At the r2SCAN+D3(BJ) level, Na₄Li₂ZnGa₂ (#8) shows an average DOS within approximately ±0.4 eV of the Fermi level of 0.363 states/eV per atom.
At the rev-vdW-DF2 level, the point defect P_Se (next to 3 Nb) in NbWSe₂Te₂ (#156) (1 in 8) shows an average DOS within approximately ±0.4 eV of the Fermi level of 0.431 states/eV per atom.
At the r2SCAN level, the point defect Sn_Al (next to 9 Al and 3 Ti) in TiMoAl₁₀ (#148) (1 in 40) shows an average DOS within approximately ±0.4 eV of the Fermi level of 0.355 states/eV per atom.
At the PBEsol level, Na substituting for Sc in MgScGe2 (Amm2) (25% Na) shows an average DOS within approximately ±0.4 eV of the Fermi level of 0.416 states/eV per atom.
According to r2SCAN+rVV10, Hf₂TiIrSi₄ (#6) has an average DOS within approximately ±0.4 eV of the Fermi level of 0.429 states/eV per atom.
At the PBEsol level, the neutral point defect V_Si in WGeSi (#107) (27-atom cell) shows an average DOS within approximately ±0.4 eV of the Fermi level of 0.351 states/eV per atom.
According to r2SCAN, the neutral point defect V_B (site 2 of 2) in ReRuB₄ (#187) (24-atom cell) has an average DOS within approximately ±0.4 eV of the Fermi level of 0.259 states/eV per atom.
According to LDA, Hf₂ZrSe₃Te₃ (#156) has an average DOS within approximately ±0.4 eV of the Fermi level of 0.241 states/eV per atom.